Computed values

In the lab, Mg2Ge (Fm-3m) shows a band gap of 0.54 eV (antifluorite, 298 K). When antifluorite magnesium germanide is calculated with WC (remark: doubtful: the gap is so narrow that the bands may be crossed or inverted), the calculated VBM–CBM gap is 0.09 eV. When Be2Si2AsP3 (#5) is calculated with r2SCAN meta-GGA, the effective mass of electrons is 0.35 m_e. When a sheet of ZrTeHI (R3m) (2 layers) is calculated with HISS, the effective mass of electrons is 1.26 m_e. We ran DFT (PBEsol) on HgCsFCl2 (#11) (remark: without LO-TO splitting) and found that its maximum zone-center phonon frequency (no LO-TO splitting) is 401 cm⁻¹. When Rh4CoCr2V (#139) is calculated with r2SCAN meta-GGA (remark: doubtful), the calculated VBM–CBM gap is 0.00 eV. We ran r2SCAN meta-GGA on the (110) face of Ta2Se3 (#11) (11.9 Å film) and found that its valence band maximum below the vacuum level is 3.50 eV. We ran PET-OMat-S (machine-learned potential) on Al4Ta2Zr (#139) and found that its VRH shear modulus G is 80.34 GPa, its Young's modulus E in the Hill approximation is 199.4 GPa, its C11 is 227.9 GPa, its C12 is 79.98 GPa, its C13 is 85.60 GPa and its C33 is 197.4 GPa. When the (11-20) surface of KO3Br (R3m) (5.9 Å film) is calculated with DFT (PBEsol), the valence band maximum below the vacuum level is 6.68 eV. We ran DD-RSH-CAM on Sb substituting for Ge (site 2 of 3) in TiGe3O8 (Pmmm) (1 in 9) and found that its calculated ε(lowest unoccupied) − ε(highest occupied) is 0.000 eV. When the (110) surface of Sr2CaIn2As4 (C2/m) (8.1 Å film) is calculated with WC (remark: doubtful: it includes the strain energy of another functional's geometry), the surface formation energy is 0.73 J/m2. When Cl substituting for I (site 2 of 2) in a sheet of Bi2SSeI2 (1 in 12) is calculated with r2SCAN+D3(BJ) (remark: doubtful), the valence band maximum below the vacuum level is 6.37 eV. We ran r2SCAN-L on Ag substituting for Ti in C54 TiSi2 (Fddd) (1 in 12) (remark: doubtful: it includes the strain energy of another functional's geometry) and found that its substitution energy E_sub is 3.63 eV. When AlCu4Ni2 (#160) is calculated with EAM (force field), the C44 is 28.06 GPa, the Voigt-Reuss-Hill Poisson ratio ν_VRH is 0.326, the polycrystalline P-wave velocity is 4.383 km s⁻¹, the vt (polycrystal) is 2.229 km s⁻¹ and the ΘD (elastic) is 323.6 K. We ran DFT (PBEsol) on PdPtSi (#8) and found that its near-Fermi-level density of states (DOS, window half-width ≈ 0.4 eV) is 0.204 states/eV per atom. We ran r2SCAN meta-GGA on the (11-20) face of Ga2Pd2ScY (#164) (4.4 Å film) and found that its avg. NN distance rNN is 2.651 Å, its height difference between the highest and lowest nuclei in the film is 2.628 Å and its shortest interatomic distance is 2.583 Å. We ran SevenNet-l3i5+D3(BJ) (machine-learned potential) on a 2D form of Ga4Se3S (#8) (2 layers) and found that its cleaving energy is 0.31 J/m2. We ran DFT (PBEsol) on a neutral Ga vacancy (next to 1 In and 3 Te) in a sheet of In2GaTeSe2 (36-atom cell) (remark: doubtful) and found that its work function φ is 5.38 eV. When Zn2CdMgTe4 (#160) is calculated with HSE06 hybrid DFT, the calculated smallest direct gap is 1.811 eV. We ran rVV10 on a Be_{Al} center (site 2 of 2) in Al2Ga2As3Sb (#156) (1 in 8) (remark: doubtful: it includes the strain energy of another functional's geometry) and found that its substitution energy E_sub is 0.79 eV. When Zr2SO3I4 (#1) is calculated with r2SCAN+D3(BJ) (remark: doubtful), the directional harmonic mean hole mass ⟨1/mh*⟩⁻¹ is 1.595 m_e. When a (110) film of GdAl (about 8 Å thick, with Mg for the outermost Al) is calculated with r2SCAN meta-GGA, the magnetic moment per atom is 4.05 μB per atom. When a P_{S} center (site 2 of 5) in Cd4MgS5 (#8) (1 in 15) is calculated with DD-r2SCANH, the calculated ε(lowest unoccupied) − ε(highest occupied) is 1.708 eV and the highest spin magnetic moment among all atomic sites is 0.316 Bohr magnetons. We ran optB88-vdW on a Te_{P} center in a sheet of AlLiP2S6 (1 in 8) and found that its E_vac − E_CBM is 5.13 eV. When a Lu_{Y} center (18-fold site) in AuPd3YB (#191) (1 in 6) is calculated with r2SCAN meta-GGA, the near-Fermi-level density of states (DOS, window half-width ≈ 0.4 eV) is 0.365 states/eV per atom.